We ran r2SCAN+rVV10//rev-vdW-DF2 on solid Zr(C14H25N2)2(NEt2)2 (C14H25N2 has SMILES CC(=NC1CCCCC1)[N-]C1CCCCC1) (molecular solid crystallizing in P21/c, primitive cell containing 4 formula units) (remark: the same calculation in rev-vdW-DF2 missed its lab check on differences between like compounds) and found that its static sublimation energy (no vibrations) is 192.6 kJ/mol and its sublimation enthalpy at 298 K (estimated as the static energy minus 2RT) is 187.7 kJ/mol.

We ran r2SCAN-D4//rev-vdW-DF2 on solid Ti(C8H11)Br3 (C8H11 has SMILES Cc1cc[c-](C)c1C) (molecular solid crystallizing in P-1, primitive cell containing 2 formula units) (remark: the same calculation in rev-vdW-DF2 missed its lab check on differences between like compounds) and found that its static sublimation energy (no vibrations) is 91.9 kJ/mol, its sublimation enthalpy at 298 K is 87.7 kJ/mol and its D4 dispersion part of the static sublimation energy is 50.0 kJ/mol.

When the sublimation 1/2 Rh2(cod)2Cl2(s) → RhC8ClH12(g) (molecular solid crystallizing in P21/c, primitive cell containing 4 formula units) is calculated with rev-vdW-DF2 (remark: this method missed its lab check on differences between like compounds; this functional's sublimation energies depend on the pseudopotentials), the static sublimation energy (no vibrations) is 182.0 kJ/mol and the sublimation enthalpy at 298 K (estimated as the static energy minus 2RT) is 177.0 kJ/mol.

We ran r2SCAN-D4//rev-vdW-DF2 on solid Zn(tmeda)(C3F5O2)(Et) (C3F5O2 has SMILES O=C([O-])C(F)(F)C(F)(F)F) (molecular solid crystallizing in P21/c, primitive cell containing 4 formula units) (remark: the same calculation in rev-vdW-DF2 missed its lab check on differences between like compounds) and found that its static sublimation energy (no vibrations) is 118.0 kJ/mol, its sublimation enthalpy at 298 K (estimated as the static energy minus 2RT) is 113.0 kJ/mol and its D4 dispersion part of the static sublimation energy is 58.7 kJ/mol.

We ran PBE0-D4//rev-vdW-DF2 on solid Ga(C7H13N2)(Me)2 (C7H13N2 has SMILES CN=C(C)C=C(C)[N-]C) (molecular crystal, space group Pmmn, 2 formula units per primitive cell, hypothetical packing copied from the Al analogue) (remark: the same calculation in rev-vdW-DF2 missed its lab check on differences between like compounds) and found that its static sublimation energy (no vibrations) is 95.4 kJ/mol, its sublimation enthalpy at 298 K is 90.1 kJ/mol and its D4 dispersion part of the static sublimation energy is 95.3 kJ/mol.

We ran r2SCAN+rVV10//rev-vdW-DF2 on crystalline Ga(C5H11N)Cl3 (C5H11N SMILES: C1CCNCC1) (molecular solid crystallizing in P-1, primitive cell containing 2 formula units) (remark: the same calculation in rev-vdW-DF2 missed its lab check on differences between like compounds) and found that its static sublimation energy (no vibrations) is 116.6 kJ/mol and its sublimation enthalpy at 298 K is 112.3 kJ/mol.

When solid Mo(C5H5)(CF3)(CO)3 (CF3 has SMILES F[C-](F)F) (molecular crystal, space group P1, 1 formula unit per primitive cell) is calculated with rev-vdW-DF2 (remark: this method missed its lab check on differences between like compounds; this functional's sublimation energies depend on the pseudopotentials), the static sublimation energy (no vibrations) is 94.7 kJ/mol, the sublimation enthalpy at 298 K is 89.7 kJ/mol, the energy to separate the crystal into unrelaxed molecules is 97.0 kJ/mol and the energy change of a free molecule on relaxing from its shape in the crystal is -2.3 kJ/mol.

When the sublimation 1/2 Ir2(cod)2(OEt)2(s) → IrC10H17O(g) (molecular solid crystallizing in P2/c, primitive cell containing 2 formula units) is calculated with r2SCAN+rVV10//rev-vdW-DF2 (remark: the same calculation in rev-vdW-DF2 missed its lab check on differences between like compounds), the static sublimation energy (no vibrations) is 225.8 kJ/mol and the sublimation enthalpy at 298 K (estimated as the static energy minus 2RT) is 220.8 kJ/mol.

When solid Ga(C11H13N2O)(Me)2 (C11H13N2O has SMILES CC([O-])=CC(C)=NCc1ccccn1) (molecular crystal, space group Pnma, 4 formula units per primitive cell, hypothetical packing copied from the Al analogue) is calculated with r2SCAN+rVV10//rev-vdW-DF2 (remark: the same calculation in rev-vdW-DF2 missed its lab check on differences between like compounds), the static sublimation energy (no vibrations) is 115.4 kJ/mol and the sublimation enthalpy at 298 K (estimated as the static energy minus 2RT) is 110.4 kJ/mol.

When the sublimation Zr2(dmap)2(OiPr)6(s) → Zr2(dmap)2(OiPr)6(g) (P-1 molecular crystal, primitive cell of 2 formula units, disorder represented by an ordered model) is calculated with r2SCAN+rVV10//rev-vdW-DF2 (remark: the same calculation in rev-vdW-DF2 missed its lab check on differences between like compounds), the static sublimation energy (no vibrations) is 171.1 kJ/mol and the sublimation enthalpy at 298 K (estimated as the static energy minus 2RT) is 166.2 kJ/mol.

When solid Ta(C9H20N3)(NMe2)4 (C9H20N3 has SMILES CCN=C([N-]C(C)(C)C)N(C)C) (molecular solid crystallizing in P21/c, primitive cell containing 4 formula units) is calculated with r2SCAN-D4//rev-vdW-DF2 (remark: the same calculation in rev-vdW-DF2 missed its lab check on differences between like compounds), the static sublimation energy (no vibrations) is 109.7 kJ/mol, the sublimation enthalpy at 298 K is 107.0 kJ/mol and the D4 dispersion part of the static sublimation energy is 77.2 kJ/mol.

When solid Pb(Me)4 (molecular crystal, space group Pa-3, 8 formula units per primitive cell) is calculated with r2SCAN-D4//rev-vdW-DF2 (remark: the same calculation in rev-vdW-DF2 missed its lab check on differences between like compounds; the crystal has an imaginary mode), the static sublimation energy (no vibrations) is 52.6 kJ/mol, the sublimation enthalpy at 298 K is 45.1 kJ/mol and the D4 dispersion part of the static sublimation energy is 32.7 kJ/mol.

When the reaction (1/2) Al2Br6(cr) → AlBr3(g) (molecular solid crystallizing in P21/c, primitive cell containing 2 formula units) is calculated with r2SCAN-D4//rev-vdW-DF2 (remark: the same calculation in rev-vdW-DF2 missed its lab check on differences between like compounds), the static sublimation energy (no vibrations) is 100.1 kJ/mol and the sublimation enthalpy at 298 K is 95.3 kJ/mol.

We ran rev-vdW-DF2 on solid Ti(C8H11)2Cl2 (C8H11 has SMILES Cc1c[c-](C)cc1C) (molecular solid crystallizing in C2/c, primitive cell containing 2 formula units) (remark: this method missed its lab check on differences between like compounds; this functional's sublimation energies depend on the pseudopotentials) and found that its static sublimation energy (no vibrations) is 139.5 kJ/mol, its sublimation enthalpy at 298 K (estimated as the static energy minus 2RT) is 134.6 kJ/mol, its energy to separate the crystal into unrelaxed molecules is 153.6 kJ/mol and its energy change of a free molecule on relaxing from its shape in the crystal is -14.1 kJ/mol.

When solid Mg(C8H21N2Si)2 (C8H21N2Si has SMILES CN(C)CCC[N-][Si](C)(C)C) (molecular crystal, space group P-1, 4 formula units per primitive cell) is calculated with r2SCAN-D4//rev-vdW-DF2 (remark: the same calculation in rev-vdW-DF2 missed its lab check on differences between like compounds), the static sublimation energy (no vibrations) is 112.1 kJ/mol, the sublimation enthalpy at 298 K (estimated as the static energy minus 2RT) is 107.2 kJ/mol and the D4 dispersion part of the static sublimation energy is 76.3 kJ/mol.

We ran r2SCAN-D4//rev-vdW-DF2 on solid Co(C15H21Si) (C15H21Si has SMILES CC1=C(C)C(C[Si](C)(C)c2ccc[cH-]2)=C1C) (molecular solid crystallizing in P-1, primitive cell containing 4 formula units) (remark: the same calculation in rev-vdW-DF2 missed its lab check on differences between like compounds) and found that its static sublimation energy (no vibrations) is 90.4 kJ/mol, its sublimation enthalpy at 298 K (estimated as the static energy minus 2RT) is 85.4 kJ/mol and its D4 dispersion part of the static sublimation energy is 61.5 kJ/mol.